When the band of the scissor of CH2 bonded to C and N (mixed with the antisymmetric deformation of CH3 bonded to C; antisymmetric deformation of CH3 bonded to N; 2 modes per cell) at the reacting site after the step Hf(NEtMe)4 → Hf(NEtMe)3* + NEtMe* on bare Si(100), with buckled dimers (p(2×2)) (1.2 nm² cell) is calculated with rev-vdW-DF2 (remark: not checked against measurements; the product may have lower forms), the infrared intensity (per cell, field normal to the surface) is 3.0 km/mol.
When the band of the O-H stretch of hydrogen-bonded OH bonded to Si (the highest in wavenumber of 3 such; one mode per cell) at the reacting site before the step O-H* + SiMe3Cl → O-SiMe3* + HCl on amorphous SiO2 surface model (OH coverage = 4.1 nm⁻²) (1.5 nm² cell) is calculated with PBEsol (remark: not checked against measurements; one small patch, and a learned potential made the glass; rough, from few k-points), the infrared intensity (per cell, summed over both in-plane directions) is 950 km/mol.